Calculated properties

monoclinic Ti8C4O3 (space group C2/m, no. 12) by r2SCAN meta-GGA -> surface energy of the lowest termination of the easiest face 1.63 J/m²
monoclinic La4Ga2Sn5 (space group P2/m, no. 10) by r2SCAN meta-GGA -> surface energy of the lowest termination of the easiest face 0.67 J/m²
tetragonal Nb4N5 (space group I4/m, no. 87) by r2SCAN meta-GGA -> surface energy of the lowest termination of the easiest face 1.32 J/m²
trigonal Zr6N (space group P-31m, no. 162) by r2SCAN meta-GGA -> surface energy of the lowest termination of the easiest face 1.69 J/m², work function of the lowest termination of the easiest face 3.09 eV
orthorhombic Zr3CBi (space group Cmcm, no. 63) by r2SCAN meta-GGA -> surface energy of the lowest termination of the easiest face 0.58 J/m², work function of the lowest termination of the easiest face 4.48 eV
trigonal Sc2PCl2 (space group P-3m1, no. 164) by r2SCAN meta-GGA -> surface energy of the lowest termination of the easiest face 0.02 J/m², work function of the lowest termination of the easiest face 4.27 eV
rhombohedral Ca2AsI (space group R-3m, no. 166) by r²SCAN+rVV10 -> surface energy of the lowest termination of the easiest face 0.46 J/m²
tetragonal LaScGe (space group I4/mmm, no. 139) by r2SCAN meta-GGA -> surface energy of the lowest termination of the easiest face 0.63 J/m², work function of the lowest termination of the easiest face 2.27 eV
Zr2NbSi2 (space group P4/mbm) by r2SCAN meta-GGA -> surface energy of the lowest termination of the easiest face 1.96 J/m², work function of the lowest termination of the easiest face 3.85 eV
monoclinic Ca4FeNi2C5 (space group C2/m, no. 12) by r²SCAN+rVV10 -> surface energy of the lowest termination of the easiest face 0.89 J/m²
PtSbTe (space group P213) by r²SCAN+rVV10 -> surface energy of the lowest termination of the easiest face 0.60 J/m², work function of the lowest termination of the easiest face 4.68 eV
ScNi2In (space group Fm-3m) by r²SCAN+rVV10 -> surface energy of the lowest termination of the easiest face 1.45 J/m², work function of the lowest termination of the easiest face 4.19 eV
cubic Zr4Ni2N (space group Fd-3m, no. 227) by r2SCAN meta-GGA -> surface energy of the lowest termination of the easiest face 1.88 J/m²
Ba3Pt7B2 (space group R-3m) by r2SCAN meta-GGA -> surface energy of the lowest termination of the easiest face 0.78 J/m², work function of the lowest termination of the easiest face 2.64 eV
Sr2CeNb2N6 (space group I4/mmm) by r2SCAN meta-GGA -> surface energy of the lowest termination of the easiest face 0.72 J/m²
monoclinic ScHf3Si4 (space group Pm, no. 6) by r2SCAN meta-GGA -> surface energy of the lowest termination of the easiest face 1.35 J/m², work function of the lowest termination of the easiest face 3.44 eV
monoclinic NiTeO4 (space group P21/c, no. 14) by r²SCAN+rVV10 -> surface energy of the lowest termination of the easiest face 1.03 J/m²
monoclinic Er2Zr3Sn4 (space group P21/c, no. 14) by r2SCAN meta-GGA -> surface energy of the lowest termination of the easiest face 1.15 J/m², work function of the lowest termination of the easiest face 3.56 eV
orthorhombic NbMo2Re (space group Immm, no. 71) by r2SCAN meta-GGA -> surface energy of the lowest termination of the easiest face 2.89 J/m², work function of the lowest termination of the easiest face 4.58 eV
Y3C2 (space group P-3m1) by r²SCAN+rVV10 -> surface energy of the lowest termination of the easiest face 0.67 J/m², work function of the lowest termination of the easiest face 3.67 eV
laitakarite (Bi4Se3) (space group R-3m) by r²SCAN+rVV10 -> surface energy of the lowest termination of the easiest face 0.17 J/m², work function of the lowest termination of the easiest face 5.08 eV
Zr9Co7In14 (space group Fm-3m) by r²SCAN+rVV10 -> surface energy of the lowest termination of the easiest face 0.99 J/m²
rhombohedral CoNiSi4 (space group R-3m, no. 166) by r2SCAN meta-GGA -> surface energy of the lowest termination of the easiest face 1.32 J/m², work function of the lowest termination of the easiest face 4.79 eV
tetragonal Fe4CoAlB2 (space group I4/mcm, no. 140) by r2SCAN meta-GGA -> surface energy of the lowest termination of the easiest face 2.01 J/m², work function of the lowest termination of the easiest face 3.99 eV
orthorhombic ScNiB2 (space group Pnma, no. 62) by r2SCAN meta-GGA -> surface energy of the lowest termination of the easiest face 1.98 J/m², work function of the lowest termination of the easiest face 2.99 eV
Zr2MoPd (space group P4/mmm) by r²SCAN+rVV10 -> surface energy of the lowest termination of the easiest face 1.73 J/m², work function of the lowest termination of the easiest face 3.44 eV
PtSbSe (space group P213) by r²SCAN+rVV10 -> surface energy of the lowest termination of the easiest face 0.62 J/m², work function of the lowest termination of the easiest face 4.91 eV
monoclinic Rh4Ge3Sb (space group Pm, no. 6) by r2SCAN meta-GGA -> surface energy of the lowest termination of the easiest face 1.26 J/m², work function of the lowest termination of the easiest face 4.84 eV
orthorhombic Ni5ZnGa2 (space group Cmmm, no. 65) by r2SCAN meta-GGA -> surface energy of the lowest termination of the easiest face 1.66 J/m²
monoclinic Cu3InO6 (space group C2/m, no. 12) by r2SCAN meta-GGA -> surface energy of the lowest termination of the easiest face 0.34 J/m²
orthorhombic Sc5Rh2In4 (space group Pbam, no. 55) by r2SCAN meta-GGA -> surface energy of the lowest termination of the easiest face 0.89 J/m², work function of the lowest termination of the easiest face 4.41 eV
monoclinic TiTa8W2 (space group C2/m, no. 12) by GGA-PBEsol -> surface energy of the lowest termination of the easiest face 2.35 J/m², work function of the lowest termination of the easiest face 4.36 eV